Simulation summary

Task: estimate the MACE-MPA-0 (machine-learned potential) result for CuFeNi₂Pt (Cm) (R3m site ordering, fraction of unlike pairs = 20%).
Answer: configurational energy relative to the ordered Pm structure containing 47% unlike pairs 22.49 meV atom⁻¹